Calculated properties

the bands' velocities (r2SCAN, with PBEsol's spin-orbit correction) run on Cu₂GeTe₂Se (space group Imm2, No. 44) finished: plasma frequency (r2SCAN, with any SOC correction) = 1.53 eV
r2SCAN+rVV10 run on Sc₃Sb₂Te (space group Immm, No. 71) finished: K_0 = 71 GPa
r2SCAN+U run on double perovskite Ho₂NiMnO₆ finished: K_0 = 200 GPa
a calculation of effective masses (r2SCAN on HSE06's structure, without spin-orbit coupling) run on HfSnO₄ (space group Cmmm, No. 65) finished: DOS effective mass of electrons m_de = 0.37 m₀, DOS effective mass m_d* for holes = 1.79 m₀, direction-averaged hole mass = 1.84 m₀, minimum CB to CB+1 separation ΔE_min around the CBM = 1.94 eV, lightest principal electron mass = 0.35 m₀, heaviest principal electron mass = 0.43 m₀
r²SCAN run on NdMg₄Ga₂(010) slab (space group Cmmm, No. 65) finished: work function Φ = 3.79 eV
r2SCAN+rVV10 run on Ge₂AsTe₆(101̄) slab (space group C2/c, No. 15) finished: work function Φ = 4.96 eV
r²SCAN run on SnWO4 (space group Pnna) finished: shear modulus G = 44 GPa, Young's modulus = 111 GPa
r²SCAN run on Fe₇Ni₃ (space group P4/mmm, No. 123) finished: maximum magnetic moment on an individual atom = 2.90 μB, saturation magnetisation μ_0M_s = 2.18 T, magnitude of the spin polarization at the Fermi level = 59 %, energy by which FM order is favored over the best competing order = 25 meV per magnetic atom; vs experimental value: Fe0.7Ni0.3 (alloy): saturation moment per atom = 2.272 μB (2 K, mean moment, mainly bcc with minor fcc before annealing)
PBEsol run on Sc₃Cu₄Si₄ (space group Immm, No. 71) finished: V/N = 14.6 Å3/atom
r²SCAN run on DyFe₄Be(101̄1) slab (space group P6/mmm, No. 191) finished: surface energy per unit area = 2.11 J/m^2
r²SCAN run on TbAu₂TlAs₂ (space group P6₃/mmc, No. 194) (remark: 4f levels left out) finished: calculated E_gap = 0.00 eV
TASK run on BaIn₂O₄ (space group P2₁/c, No. 14) finished: calculated difference between the minimum direct gap and the fundamental gap with the TASK functional = 0.00 eV